| compound | case | functional | remark | ¹⁷O quadrupolar coupling constant C_Q [MHz] | quadrupolar asymmetry |
|---|---|---|---|---|---|
| amorphous InGaZnO4 quenched at 270 K/ps | O atom (bonded to 1 In, 1 Ga and 1 Zn; 2.67 Å from the defect) at an O vacancy holding one H (charge -1; as H on metal; the missing O was bonded to 2 In and 2 Zn; nearest metals Zn at 1.7 Å, Zn at 1.9 Å, In at 2.7 Å, In at 2.7 Å and Ga at 3.2 Å) | DFT (r2SCAN) | such values missed their lab check; a learned potential made the glass; metals trap two of the electrons, and in HSE06 such forms are almost never as stable as charge +1; includes a lasting rearrangement of the glass | 2.65 | 0.61 |